Crystal & Case & Theory & Remark & O K-edge XAS peak cross-section (1st of 4 peaks) [Mb] & Peak absorption cross section at the oxygen K edge (2nd peak out of 4) [Mb] & σ$_{peak}$ (O K-edge XAS, peak 3 of 4) [Mb] & Oxygen K-edge X-ray absorption cross section at peak 4 of 4 [Mb] \\
\hline
InGaZnO$_{4}$ quenched into the amorphous state at 270 K ps⁻¹ & O atom (neighbours Ga at 1.82 Å (which has 4 O), In at 2.10 Å (5 O), In at 2.45 Å (6 O)), sample from quench run 4, no defects, structurally rearranged to lower energy, line broadening of 1 eV, absolute energy scale set by the measured peak of ZnO & r²SCAN with a full core hole & not checked against measurements; a learned potential made the glass & 0.76 & 0.80 & 0.83 & 0.37 \\